## Y5In3 [P63/mcm]
DFT-PBE results
net spin moment: 0.00 μB/atom

## cubic perovskite CsMgCl3
r2SCAN+rVV10 results
net spin moment: 0.00 μB/atom

## SbPO4 [C2/c]
DFT (r2SCAN) results
net spin moment: 0.00 μB/atom

## monoclinic Y2Be2SiO7 [P2_1, no. 4]
DFT (LDA) results
net spin moment: 0.00 μB/atom

## tetragonal rhodium indium telluride Rh2InTe [P4/nmm, no. 129]
DFT-PBE results
net spin moment: 0.00 μB/atom

## Ti7N8 [Fm-3m]
DFT (r2SCAN) results
net spin moment: 0.00 μB/atom

## cubic NaSrAlTeO6 [F-43m, no. 216]
DFT (r2SCAN) results
net spin moment: 0.00 μB/atom

## trigonal bismuth tin telluride BiSnTe [P3m1, no. 156]
r2SCAN+rVV10 results
net spin moment: 0.00 μB/atom

## cotunnite HfO2
DFT (r2SCAN) results
net spin moment: 0.00 μB/atom

## tetragonal palladium phosphide Pd4P [P-42_1c, no. 114]
DFT (r2SCAN) results
net spin moment: 0.00 μB/atom

## tetragonal GaSbO4 [I4_1md, no. 109]
r2SCAN+rVV10 results
net spin moment: 0.00 μB/atom

## Cs3ScICl5 [Cc]
r2SCAN+rVV10 results
net spin moment: 0.00 μB/atom

## rock salt KBr [Fm-3m, no. 225]
r2SCAN+rVV10 results
net spin moment: 0.00 μB/atom

## YAgS2 [Pnma]
r2SCAN+rVV10 results
net spin moment: 0.00 μB/atom

## trigonal thorium tin iodide ThSnI6 [P-31c, no. 163]
r2SCAN+rVV10 results
net spin moment: 0.00 μB/atom

## rhombohedral Ba3Si4H2 [R-3m, no. 166]
r2SCAN+rVV10 results
net spin moment: 0.00 μB/atom

## monoclinic Cs2CuHS2 [P2_1/m, no. 11]
DFT (r2SCAN) results
net spin moment: 0.00 μB/atom

## moncheite (PtTe2)
optB86b-vdW results
net spin moment: 0.00 μB/atom

## tetragonal tungsten silicide W3Si4 [I4/mmm, no. 139]
DFT (r2SCAN) results
net spin moment: 0.00 μB/atom

## monoclinic actinium aluminum silicide AcAlSi [C2/m, no. 12]
DFT (r2SCAN) results
net spin moment: 0.00 μB/atom

## RbLiWO4 [I-4]
DFT (r2SCAN) results
net spin moment: 0.00 μB/atom

## orthorhombic Rb2Al2Si3O10 [Fdd2, no. 43]
DFT (r2SCAN) results
net spin moment: 0.00 μB/atom

## tetragonal potassium yttrium titanium oxide KYTiO4 [P-42_1m, no. 113]
r2SCAN+rVV10 results
net spin moment: 0.00 μB/atom

## half-Heusler ZrRuSb
DFT (r2SCAN) results
net spin moment: 0.00 μB/atom